First-principles data

| formula | symmetry | system | measured | method | result |
|---|---|---|---|---|---|
| TbRhAl2 | Cmcm | - | - | r²SCAN | calculated density 6.98 g/cm³; energy above the lowest-energy combination of other phases 21 meV/atom; total DOS at the Fermi energy 0.58 per eV per atom |
| Fe2Si4O11 | P-1 | - | - | r2SCAN+U | calculated density 2.80 g/cm³; energy above the lowest-energy combination of other phases 66 meV/atom |
| spinel Sn3N4 | Fd-3m | - | density = 7.42 g/cm³ (γ, spinel) | r²SCAN | calculated density 7.42 g/cm³; energy above the lowest-energy combination of other phases 89 meV/atom; atomisation energy per atom 4.05 eV/atom |
| HfTi7 | P-6m2, hexagonal | - | - | r²SCAN | calculated density 5.94 g/cm³; energy above the lowest-energy combination of other phases 40 meV/atom; atomisation energy per atom 4.86 eV/atom; total DOS at the Fermi energy 0.82 per eV per atom |
| Pt3Si | C2/m, monoclinic | - | density = 17.56 g/cm³ (α, low-temperature, GePt3 type) | r²SCAN | calculated density 17.10 g/cm³; energy above the lowest-energy combination of other phases 72 meV/atom; atomisation energy per atom 5.94 eV/atom; total DOS at the Fermi energy 0.16 per eV per atom |
| Rb2Ti(IO3)6 | R-3 | - | - | r²SCAN | calculated density 4.83 g/cm³; energy above the lowest-energy combination of other phases -39 meV/atom; atomisation energy per atom 3.31 eV/atom |
| InGaTa4Te4 | C2/m, monoclinic | - | - | r²SCAN | calculated density 8.89 g/cm³; energy above the lowest-energy combination of other phases 25 meV/atom; atomisation energy per atom 4.99 eV/atom; total DOS at the Fermi energy 0.23 per eV per atom |
| CuHgZn14 | P-6m2 | - | - | r2SCAN+rVV10 | calculated density 8.64 g/cm³; energy above the lowest-energy combination of other phases 44 meV/atom; atomisation energy per atom 1.76 eV/atom; total DOS at the Fermi energy 0.17 per eV per atom |
| Cu3Se2S | P6_3/mmc, hexagonal | - | - | r2SCAN+rVV10 | calculated density 5.73 g/cm³; energy above the lowest-energy combination of other phases -3 meV/atom; atomisation energy per atom 3.71 eV/atom; total DOS at the Fermi energy 0.30 per eV per atom |
| Lu3Zr3Ni2 | Amm2, orthorhombic | - | - | r²SCAN | calculated density 8.73 g/cm³; atomisation energy per atom 5.10 eV/atom; total DOS at the Fermi energy 0.78 per eV per atom |
| CsTa3Si6N12 | P-62m, hexagonal | - | - | r²SCAN | calculated density 5.84 g/cm³; energy above the lowest-energy combination of other phases 45 meV/atom; atomisation energy per atom 6.22 eV/atom; total DOS at the Fermi energy 0.17 per eV per atom |
| MgTi5Al4 | P4/m, tetragonal | - | - | r²SCAN | calculated density 3.67 g/cm³; energy above the lowest-energy combination of other phases 56 meV/atom; atomisation energy per atom 4.26 eV/atom; total DOS at the Fermi energy 0.44 per eV per atom |
| Ti10O13 | C2/m | - | - | r²SCAN | calculated density 4.91 g/cm³; energy above the lowest-energy combination of other phases 38 meV/atom; atomisation energy per atom 6.64 eV/atom; total DOS at the Fermi energy 0.27 per eV per atom |
| GaAl6Sb7 | I-4m2, tetragonal | - | - | r2SCAN+rVV10 | calculated density 4.42 g/cm³; energy above the lowest-energy combination of other phases 1 meV/atom; atomisation energy per atom 3.45 eV/atom |
| ThCr2Si2 | I4/mmm, tetragonal | - | density = 7.53 g/cm³ (ThCr2Si2 type, X-ray density, X-ray diffraction) | r²SCAN | calculated density 7.25 g/cm³; energy above the lowest-energy combination of other phases -164 meV/atom; atomisation energy per atom 5.02 eV/atom; total DOS at the Fermi energy 0.33 per eV per atom |
| Tl2In3Re5O20 | C2/c, monoclinic | - | - | r²SCAN | calculated density 6.22 g/cm³; energy above the lowest-energy combination of other phases 116 meV/atom; atomisation energy per atom 5.14 eV/atom |
| LaBiO3 | C2/m | - | - | LAK | calculated density 6.85 g/cm³ |
| Y5AgSe8 | C2/m, monoclinic | - | - | r²SCAN | calculated density 5.12 g/cm³; energy above the lowest-energy combination of other phases 45 meV/atom; atomisation energy per atom 5.06 eV/atom |
| Rb2BiSb | P2_12_12_1, orthorhombic | - | - | r2SCAN+rVV10 | calculated density 4.79 g/cm³; energy above the lowest-energy combination of other phases 1 meV/atom; atomisation energy per atom 2.26 eV/atom |
| C54 niobium disilicide | - | - | NbSi2 (hexagonal, P6222): density = 5.7 g/cm³ (298 K) | r²SCAN | calculated density 5.62 g/cm³; energy above the lowest-energy combination of other phases 25 meV/atom; atomisation energy per atom 5.76 eV/atom; total DOS at the Fermi energy 0.26 per eV per atom |
| BaPt3O4 | Pm-3n | - | - | r²SCAN | calculated density 12.20 g/cm³; energy above the lowest-energy combination of other phases 172 meV/atom; atomisation energy per atom 4.88 eV/atom; total DOS at the Fermi energy 0.15 per eV per atom |
| fcc iridium | Fm-3m, cubic | spin polarization neglected | Ir (Fm-3m): cohesive energy = 6.93 eV per atom; Ir (fcc, Fm-3m): density = 22.4 g/cm³ (293 K) | r²SCAN | calculated density 22.47 g/cm³; atomisation energy per atom 7.12 eV/atom; total DOS at the Fermi energy 0.873 per eV per atom |
| Hf6Zr3N | Cmc2_1, orthorhombic | - | - | r²SCAN | calculated density 10.84 g/cm³; energy above the lowest-energy combination of other phases 21 meV/atom; atomisation energy per atom 6.42 eV/atom; total DOS at the Fermi energy 0.64 per eV per atom |
| TiNb3Re2B4 | Cmcm | - | - | r²SCAN | calculated density 10.45 g/cm³; energy above the lowest-energy combination of other phases -19 meV/atom; atomisation energy per atom 7.17 eV/atom; total DOS at the Fermi energy 0.29 per eV per atom |
| Hf6Sn3C4 | P63/mmc | - | - | GGA-PBEsol | calculated density 11.62 g/cm³; energy above the lowest-energy combination of other phases 20 meV/atom; total DOS at the Fermi energy 0.30 per eV per atom |
| Rb2Cu2TeS | Immm, orthorhombic | - | - | r²SCAN | calculated density 3.29 g/cm³; atomisation energy per atom 3.11 eV/atom |
| Bi2(SeO4)3 | R-3 | - | - | r²SCAN | calculated density 4.39 g/cm³; energy above the lowest-energy combination of other phases 17 meV/atom; atomisation energy per atom 3.60 eV/atom |
| Cd4ZnBe3S8 | C2, monoclinic | - | - | r2SCAN+rVV10 | calculated density 4.23 g/cm³; energy above the lowest-energy combination of other phases 30 meV/atom; atomisation energy per atom 3.65 eV/atom |
| KScSeS | R3m, rhombohedral | - | - | r2SCAN+rVV10 | calculated density 3.36 g/cm³; energy above the lowest-energy combination of other phases 6 meV/atom; atomisation energy per atom 4.70 eV/atom |
| BaSrBiInSeS4 | Cmc2_1, orthorhombic | - | - | r2SCAN+rVV10 | calculated density 5.21 g/cm³; energy above the lowest-energy combination of other phases 20 meV/atom; atomisation energy per atom 4.17 eV/atom |
| Li2WO2(OH)4 | C2/m, monoclinic | - | - | r2SCAN+D4 | calculated density 4.55 g/cm³; energy above the lowest-energy combination of other phases 91 meV/atom |
| Mg2OsSi | P6_3/mmc, hexagonal | - | - | r²SCAN | calculated density 6.58 g/cm³; energy above the lowest-energy combination of other phases 16 meV/atom; atomisation energy per atom 4.32 eV/atom; total DOS at the Fermi energy 0.58 per eV per atom |